HSE06 ΔSCF on r²SCAN geometries run on monoclinic HfO2 (P21/c), Mg on Hf's site next to S on O's site, charge -2, on the O site with 3 Hf at 2.04 to 2.14 Å, atom: Hf with 6 O at 2.04 to 2.27 Å and 1 S at 2.49 Å, 2.5 Å from the defect (remark: such values missed their lab check, which had only other elements; the frozen core may make Hf's shifts 10 to 20% too large) finished: Hf 4f BE shift vs. pristine crystal = -0.66 eV
rev-vdW-DF2//r²SCAN+rVV10 run on hydroxylated β-Ga2O3(010), with 5.8 terminal OH and 5.8 bridging OH per nm², reaction O-H* + Sn(OMe)4 → O-Sn(OMe)3* + MeOH (first ligand exchange), 1.37 nm² cell (remark: r2SCAN+rVV10 missed its lab check on barriers; a higher saddle may lie on the way) finished: transition-state energy relative to the separated reactants = -1.91 eV, reverse barrier from the adsorbed products = 0.02 eV